Calculated properties

cubic Cu (Fm-3m), pair of substitutional Ag and S atoms on the Cu sublattice, 108-site supercell, 3.59 Å apart, on lattice sites 3.57 Å apart, sharing 4 host neighbours by DFT (r2SCAN) → minimum S-Cu distance 2.56 Å, offset Δr(S) from the lattice site 0.00 Å